DFT results

Compound, Space group, System, Theory, Remark, Defect formation energy at the valence band maximum (q = +1) [eV], Defect formation energy at the valence band maximum (q = 0) [eV], Defect formation energy at the valence band maximum (q = -1) [eV], Defect formation energy at the valence band maximum (q = -2) [eV], Defect formation energy at the valence band maximum (q = -3) [eV]
Cu2Al2Se3S, C2, "silicon atom occupying an aluminum lattice site, in the growth regime where the defect forms most readily", r²SCAN with HSE06 band edges, further charges may be stable, -0.31, 1.67, 3.50, 6.57, 9.14